We ran HSE06 on r²SCAN geometries on an O atom (bonded to 3 Ga; 3.15 Å from the defect) at an O vacancy holding one H (charge +1; as H on metal; the missing O was bonded to 3 Ga and 1 Zn; nearest metals Ga at 2.1 Å, Zn at 2.2 Å, Ga at 2.4 Å, Ga at 2.5 Å and Ga at 3.1 Å) in low-density amorphous InGaZnO4 (5.53 g/cm³) (remark: such values missed their lab check; a learned potential made the glass; the structure isn't a minimum in HSE06) and found that its C_Q (e²qQ/h) of ¹⁷O is 5.67 MHz.
We ran HSE06 on r²SCAN geometries on an O atom (bonded to 4 In at 2.11 to 2.34 Å) in amorphous InZnO_x (In/Zn = 5/1) (non-defective cell, melt-quench realization 1) (remark: such values missed their lab check; a learned potential made the glass) and found that its C_Q (e²qQ/h) of ¹⁷O is 2.93 MHz.
When an O atom (bonded to 2 In and 1 Ga; 3.62 Å from the defect) at interstitial H (charge +1; as a hydroxyl; nearest metals Ga at 2.4 Å, In at 2.7 Å, Ga at 3.0 Å, Ga at 3.0 Å and In at 3.1 Å) in amorphous InGaO_x (In/Ga = 1/1) is calculated with r2SCAN (remark: such values missed their lab check; a learned potential made the glass), the C_Q (e²qQ/h) of ¹⁷O is 5.32 MHz and the quadrupolar asymmetry parameter η_Q is 0.28.
We ran HSE06 on r²SCAN geometries on an O atom (bonded to 2 In, 1 Ga and 1 Zn; 3.26 Å from the defect) at interstitial H (charge -1; as a hydroxyl; nearest metals Zn at 2.5 Å, Ga at 2.5 Å, In at 2.8 Å, Zn at 2.8 Å and In at 3.0 Å) in amorphous In-Ga-Zn oxide (In:Ga:Zn = 2:2:1) (remark: such values missed their lab check; a learned potential made the glass; metals trap two of the electrons, and in HSE06 such forms are almost never as stable as charge +1) and found that its C_Q (e²qQ/h) of ¹⁷O is 3.44 MHz.
When an O atom (neighbours Ga at 1.92 Å (which has 5 O), In at 2.05 Å (5 O), In at 2.16 Å (6 O); 2.69 Å from the defect) at interstitial H (charge -1; as H on metal; nearest metals Zn at 1.5 Å, Ga at 2.1 Å, In at 2.6 Å, In at 3.2 Å and Ga at 3.5 Å) in amorphous In-Ga-Zn oxide (In:Ga:Zn = 2:1:1) is calculated with LAK on r²SCAN geometries (remark: such values missed their lab check; a learned potential made the glass; usually not the lowest form at this charge), the C_Q (e²qQ/h) of ¹⁷O is 4.58 MHz and the quadrupolar asymmetry parameter η_Q is 0.20.
We ran HSE06 on r²SCAN geometries on an O atom (bonded to 3 In at 2.06 to 2.14 Å) in amorphous In-Ga-Zn oxide (In:Ga:Zn = 3:1:1) (defect-free, quenched sample 1) (remark: such values missed their lab check; a learned potential made the glass) and found that its C_Q (e²qQ/h) of ¹⁷O is 5.42 MHz.
We ran LAK on r²SCAN geometries on an O atom (bonded to 2 In and 2 Ga; 3.11 Å from the defect) at an O vacancy (charge +2; the missing O was bonded to 2 In and 1 Ga; nearest metals Ga at 2.2 Å, In at 2.5 Å, In at 2.6 Å, Ga at 3.1 Å and In at 3.4 Å) in amorphous In-Ga-Zn-O (In:Ga:Zn = 1:4:1) (remark: such values missed their lab check; a learned potential made the glass) and found that its C_Q (e²qQ/h) of ¹⁷O is -2.49 MHz.
We ran HSE06 on r²SCAN geometries on an O atom (bonded to 3 Ga; 2.84 Å from the defect) at interstitial H (charge -1; as H on metal; nearest metals Ga at 1.6 Å, Zn at 2.4 Å, Ga at 3.0 Å, Ga at 3.2 Å and Zn at 3.3 Å) in amorphous Ga-Zn oxide (Ga:Zn = 1:1) (remark: such values missed their lab check; a learned potential made the glass; usually not the lowest form at this charge) and found that its C_Q (e²qQ/h) of ¹⁷O is -2.12 MHz.
When an O atom (bonded to 2 In and 1 Ga; 2.76 Å from the defect) at an O vacancy holding one H (charge +1; as H on metal; the missing O was bonded to 3 In and 1 Zn; nearest metals In at 2.1 Å, In at 2.2 Å, Zn at 2.4 Å, In at 2.8 Å and In at 3.4 Å) in amorphous In-Ga-Zn-O (In:Ga:Zn = 10:1:1) is calculated with r2SCAN (remark: such values missed their lab check; a learned potential made the glass), the C_Q (e²qQ/h) of ¹⁷O is 4.33 MHz and the quadrupolar asymmetry parameter η_Q is 0.32.
When an O atom (neighbours Zn at 1.96 Å (which has 4 O), In at 2.08 Å (6 O), In at 2.17 Å (5 O), Zn at 2.31 Å (5 O); 2.68 Å from the defect) at an O vacancy (charge 0; the missing O was bonded to 2 In and 1 Zn; nearest metals In at 1.7 Å, Zn at 1.7 Å, In at 1.8 Å, Zn at 3.4 Å and Zn at 3.5 Å) in amorphous InZnO_x (In/Zn = 1/1) is calculated with r2SCAN (remark: such values missed their lab check; a learned potential made the glass; the sign means little, as η is near 1), the C_Q (e²qQ/h) of ¹⁷O is -2.95 MHz and the quadrupolar asymmetry parameter η_Q is 0.90.
We ran LAK on r²SCAN geometries on an O atom (bonded to 2 In and 2 Zn; 3.51 Å from the defect) at an O vacancy (charge +2; the missing O was bonded to 2 In and 2 Zn; nearest metals Zn at 2.4 Å, In at 2.4 Å, In at 2.4 Å, Zn at 2.9 Å and Zn at 3.4 Å) in amorphous In-Ga-Zn oxide (In:Ga:Zn = 1:1:4) (remark: such values missed their lab check; a learned potential made the glass) and found that its C_Q (e²qQ/h) of ¹⁷O is 2.14 MHz.
When an O atom (bonded to 1 In and 2 Ga; 2.96 Å from the defect) at an O vacancy (charge 0; the missing O was bonded to 1 In and 2 Ga; nearest metals Ga at 1.6 Å, Ga at 1.6 Å, In at 2.7 Å, Ga at 3.2 Å and Zn at 3.3 Å) in amorphous In-Ga-Zn-O (In:Ga:Zn = 2:1:2) is calculated with LAK on r²SCAN geometries (remark: such values missed their lab check; a learned potential made the glass; the sign means little, as η is near 1), the C_Q (e²qQ/h) of ¹⁷O is 4.32 MHz.
We ran HSE06 on r²SCAN geometries on an O atom (bonded to 2 Ga and 2 Zn; 3.24 Å from the defect) at interstitial H (charge -1; as H on metal; nearest metals Zn at 1.9 Å, In at 1.9 Å, Ga at 2.6 Å, In at 2.8 Å and Zn at 2.8 Å) in amorphous In-Ga-Zn-O (In:Ga:Zn = 1:3:2) (remark: such values missed their lab check; a learned potential made the glass; usually not the lowest form at this charge; includes a lasting rearrangement of the glass) and found that its C_Q (e²qQ/h) of ¹⁷O is 2.95 MHz.
When an O atom (bonded to 2 In, 1 Ga and 1 Zn at 1.87 to 2.30 Å) in amorphous In-Ga-Zn oxide (In:Ga:Zn = 5:1:6) (defect-free, quenched sample 4) is calculated with r²SCAN with semicore states (remark: such values missed their lab check; a learned potential made the glass), the C_Q (e²qQ/h) of ¹⁷O is -2.68 MHz.
We ran LAK on r²SCAN geometries on an O atom (bonded to 3 Zn; 3.37 Å from the defect) at an O vacancy (charge +2; the missing O was bonded to 2 Ga and 2 Zn; nearest metals Zn at 2.4 Å, Ga at 2.4 Å, Zn at 2.5 Å, Ga at 3.0 Å and Zn at 3.1 Å) in amorphous In-Ga-Zn-O (In:Ga:Zn = 1:3:6) (remark: such values missed their lab check; a learned potential made the glass) and found that its C_Q (e²qQ/h) of ¹⁷O is 4.66 MHz.
When an O atom (of a hydroxyl; neighbours In at 2.22 Å (which has 6 O), In at 2.26 Å (6 O), In at 2.60 Å (7 O); H at 0.975 Å; 0.97 Å from the defect) at interstitial H (charge +1; as a hydroxyl; nearest metals In at 2.6 Å, In at 2.7 Å, In at 2.8 Å, Ga at 2.9 Å and In at 3.5 Å) in amorphous InGaO_x (In/Ga = 3/1) is calculated with LAK on r²SCAN geometries (remark: such values missed their lab check; a learned potential made the glass), the C_Q (e²qQ/h) of ¹⁷O is -5.90 MHz and the quadrupolar asymmetry parameter η_Q is 0.02.